DFT results

## Ce2NOCl (space group No. 11)
PET-OMat-S (machine-learned potential) results
total energy with respect to the P3m1 configuration with 100% unlike-atom pairs: 2.314 meV per atom